Q: What does r2SCAN+rVV10//rev-vdW-DF2 give for Rh(cyclo[CCH2CH2CHCHCH2CH2CH])Cp adsorbed on Rh(211) (remark: the same calculation in rev-vdW-DF2 missed its lab check; some starts fell apart, so it may be short-lived; the slab's lower magnetic state isn't used)?
A: The formation energy referenced to solid Rh and gas-phase CH4 and H2 is 10.84 eV.

Task: estimate the DFT-HSE06 result for the H2O/2OH defect from one additional water molecule in reduced-density a-InGaZnO4 (5.53 g/cm³) (at a site beside a void where it rests at charge 0 as two hydroxyls, with O bonded to Ga at 1.97 Å, In at 2.15 Å, and O bonded to Ga at 1.93 Å, In at 2.16 Å, Fermi level at the conduction band minimum, against water vapour) (remark: a learned potential made the glass; not checked against measurements, and a related check on crystals missed; without dispersion; one site in one model).
Answer: defect formation energy E^f[X^q] for q = 0 -0.64 eV

Q: What does DFT-r2SCAN give for a substitutional fluorine impurity (F_O) in amorphous Ga2O3 (at an O site originally bonded to Ga at 1.82 Å, Ga at 1.87 Å, Ga at 2.16 Å, Fermi level at the conduction band minimum, against ½F2 and ½O2) (remark: a learned potential made the glass; not checked against measurements; one site in one model)?
A: The defect formation energy E^f[X^q] for q = +1 is -0.21 eV and the defect formation energy E^f[X^q] for q = -1 is 0.24 eV.

Task: estimate the optB88-vdW//rev-vdW-DF2 result for cyclo[CH2CH2CH2CHCHCH] adsorbed on Mo/N-terminated β-Mo2N(001) (remark: the same calculation in rev-vdW-DF2 missed its lab check).
Answer: formation energy referenced to gas-phase CH4 and H2 3.72 eV

Task: estimate the optB88-vdW//rev-vdW-DF2 result for CHOH adsorbed on Ru(0001) precovered with 5.9 CO per nm² (1.02 nm² cell) (remark: the same calculation in rev-vdW-DF2 missed its lab check on clean surfaces; an adsorbed state may be short-lived).
Answer: formation energy taking CH4(g), H2O(g) and H2(g) as reference states 1.06 eV

Task: estimate the RPBE//rev-vdW-DF2 result for the MoH adsorbate on Mo(110) (remark: the same calculation in rev-vdW-DF2 missed its lab check).
Answer: formation energy using bulk molybdenum and the gas-phase H2 molecule as references 0.58 eV

Q: What does rev-vdW-DF2 give for the Al(CH3)Br adsorbate on W(110) (remark: this method missed its lab check; a bond is so stretched that an adsorbate may be little more than its pieces; some starts fell apart, so it may be short-lived)?
A: The E_f (vs. Al(s), HBr(g), CH4(g), H2(g)) is -2.66 eV.

Task: estimate the rev-vdW-DF2 result for Hf(HN(CH3)2)(N(CH3)2)3(NH) adsorbed on Hf/N-terminated HfN(100) (remark: this method missed its lab check; the program warned about an electronic state).
Answer: E_f (vs. Hf(s), CH4(g), NH3(g), H2(g)) 0.89 eV

Q: What does DD-PBE0 give for N on O's site in amorphous In-Ga-Zn oxide (In:Ga:Zn = 3:1:2) (mean over sites, Fermi level at the conduction band minimum, against ½N2 and ½O2) (remark: a learned potential made the glass; not checked against measurements, and a related check on crystals missed)?
A: The defect formation energy E^f[X^q] for q = +1 is 5.56 eV and the defect formation energy E^f[X^q] for q = -1 is 3.78 eV.

Q: What does DD-PBE0 give for interstitial Cl in amorphous In-Ga-Zn oxide (In:Ga:Zn = 10:1:1) (at a site where it rests at charge -1 as a chloride ion, with Cl bonded to In at 2.48 Å, In at 2.51 Å, Fermi level at the conduction band minimum, against ½Cl2) (remark: a learned potential made the glass; not checked against measurements; one site in one model; includes a lasting rearrangement of the glass)?
A: The defect formation energy E^f[X^q] for q = -1 is -1.21 eV.

Q: What does r2SCAN+rVV10//rev-vdW-DF2 give for Ru(C6H6) adsorbate on Ru/Si-terminated RuSi(110) in the CsCl structure (remark: the same calculation in rev-vdW-DF2 missed its lab check)?
A: The formation energy referenced to solid Ru and gas-phase CH4 and H2 is 6.44 eV.

Q: What does r2SCAN+rVV10//rev-vdW-DF2 give for Ni(EtCp) adsorbed on Al/Ni-terminated NiAl(110) (remark: the same calculation in rev-vdW-DF2 missed its lab check)?
A: The formation energy referenced to solid Ni and gas-phase CH4 and H2 is 6.76 eV.

Task: estimate the optB88-vdW//rev-vdW-DF2 result for Al(Me-amd)(C2H5) on RhAl(110) terminated by both Al and Rh (Me-amd: N,N'-dimethylacetamidinate) (remark: the same calculation in rev-vdW-DF2 missed its lab check).
Answer: E_f (vs. Al(s), CH4(g), NH3(g), H2(g)) 2.41 eV

Q: What does RPBE//rev-vdW-DF2 give for the PH adsorbate on Ir(111) (remark: the same calculation in rev-vdW-DF2 missed its lab check)?
A: The formation energy referenced to gas-phase PH3 and H2 is -1.76 eV.

Task: estimate the DD-PBE0 result for interstitial F in amorphous In-Ga-Zn oxide (In:Ga:Zn = 1:3:2) (at a site where it rests at charge -1 as a fluoride ion, with F bonded to Ga at 1.91 Å, Zn at 2.16 Å, Fermi level at the conduction band minimum, against ½F2) (remark: a learned potential made the glass; not checked against measurements; one site in one model).
Answer: defect formation energy E^f[X^q] for q = -1 -4.08 eV

Task: estimate the HSE06 (relaxed in HSE06) result for interstitial O in amorphous In-Ga-Zn oxide (In:Ga:Zn = 4:2:3) (at a site where it rests at charge 0 as a peroxide ion, with O bonded to In at 2.12 Å, In at 2.20 Å, In at 2.55 Å, and O bonded to Zn at 1.94 Å, In at 2.18 Å, Ga at 2.23 Å, Fermi level at the conduction band minimum, against ½O2) (remark: a learned potential made the glass; not checked against measurements, and a related check on crystals missed; one site in one model; includes a lasting rearrangement of the glass).
Answer: defect formation energy E^f[X^q] for q = -1 0.45 eV and defect formation energy E^f[X^q] for q = -2 -0.84 eV

Q: What does rev-vdW-DF2 give for CHCHCCH adspecies on the Al termination of CuAl2(001) (theta phase) (remark: this method missed its lab check)?
A: The formation energy referenced to gas-phase CH4 and H2 is 4.82 eV.

Q: What does HISS give for substitutional F on the O site in amorphous In-Zn-O (In:Zn = 5:1) (at an O site originally bonded to In at 2.08 Å, In at 2.17 Å, In at 2.28 Å, In at 2.29 Å, Fermi level at the conduction band minimum, against ½F2 and ½O2) (remark: a learned potential made the glass; not checked against measurements; one site in one model)?
A: The defect formation energy E^f[X^q] for q = +1 is -1.16 eV.

Q: What does DFT-HSE06 give for substitutional F on the O site in amorphous In-Ga-O (In:Ga = 1:5) (mean over 3 sites with 1 In + 2 Ga around the defect's anion, Fermi level at the conduction band minimum, against ½F2 and ½O2) (remark: a learned potential made the glass; not checked against measurements)?
A: The defect formation energy E^f[X^q] for q = +1 is 0.08 eV.

Q: What does DD-PBE0 give for an O-O dimer formed by self-trapped holes (peroxide, defect charge +2) in an amorphous oxide with cation ratio In:Ga:Zn = 2:3:1 (on atoms within a few Å of an O site at the top of the valence band, originally bonded to Ga at 1.79 Å, In at 2.06 Å, Fermi level at the conduction band minimum, against the perfect film) (remark: a learned potential made the glass; not checked against measurements, and a related check on crystals missed; one site in one model)?
A: The defect formation energy E^f[X^q] for q = +2 is 3.76 eV.

Task: estimate the r2SCAN+rVV10//rev-vdW-DF2 result for SiHF on the Si-terminated (110) surface of Mo3Si (remark: the same calculation in rev-vdW-DF2 missed its lab check; some starts fell apart, so it may be short-lived).
Answer: formation energy taking HF(g), SiH4(g) and H2(g) as reference states -2.14 eV

Task: estimate the RPBE//rev-vdW-DF2 result for SiN on the Si-terminated (10-12) surface of NbSi2 (remark: the same calculation in rev-vdW-DF2 missed its lab check).
Answer: formation energy taking NH3(g), SiH4(g) and H2(g) as reference states -0.42 eV

Task: estimate the RPBE//rev-vdW-DF2 result for C2 adsorbed on Ni/Si-terminated NiSi(111) (remark: the same calculation in rev-vdW-DF2 missed its lab check).
Answer: formation energy referenced to gas-phase CH4 and H2 4.22 eV

Task: estimate the optB88-vdW//rev-vdW-DF2 result for Ir(EtCp) adsorbed on Al/Ir-terminated IrAl(110) (remark: the same calculation in rev-vdW-DF2 missed its lab check).
Answer: formation energy referenced to solid Ir and gas-phase CH4 and H2 6.22 eV